Crystal, Symmetry, Method, Result
BiIr2O6, P-31m, r²SCAN, linear pressure coefficient of E_g -28.5 meV/GPa; calculated volumetric deformation potential of the energy gap 3.83 eV; d ln M/d ln V 0.89; inverse volume compressibility 134 GPa
Na2TlBiBr6, R3, r²SCAN+rVV10, CBM effective mass 1.80 m_0
Sn4Pd2Ca3, C2/m, r²SCAN, interband contribution to ε_2 at 3 eV 13; interband contribution to ε_2 at 5 eV 5.9
Hf3CSe3, P21/m, r²SCAN, mean Bader charge on hafnium atoms 1.89 e; mean Bader charge on carbon atoms -2.31 e; mean Bader charge on selenium atoms -1.12 e
La3Hf2N6, I4/mmm, r²SCAN, per-atom electron population of the occupied N(2p) states 4.0; mean energy of the filled nitrogen 2p states measured from the Fermi level -1.98 eV
NaFr2As, P63/mmc, HSE, calculated lowest direct bandgap 0.45 eV; calculated electronic band gap E_g with SOC included 0.24 eV; calculated lowest direct bandgap including spin-orbit interaction 0.35 eV
InNaRbF5, C2/c, r²SCAN, Na quadrupolar coupling constant C_Q (absolute value) 2.62 MHz; highest nuclear quadrupole resonance frequency of sodium 1.32 MHz; main component V_zz of the EFG tensor at In 7.52 ×10²¹ V/m²; electric field gradient asymmetry η at the indium nucleus 0.09; In quadrupolar coupling constant C_Q (absolute value) 140 MHz; highest nuclear quadrupole resonance frequency of indium 23.4 MHz
BaTe2, C2/m, r²SCAN+rVV10 shifted to the HSE06 gap, refractive index n (λ → ∞) 3.02; high-frequency dielectric constant 9.09; refractive index n (λ = 589 nm) 3.21; long-wavelength birefringence 1.294; birefringence at a wavelength of 589 nm 1.694; absorption threshold for vertical transitions at α = 1 μm⁻¹ 0.77 eV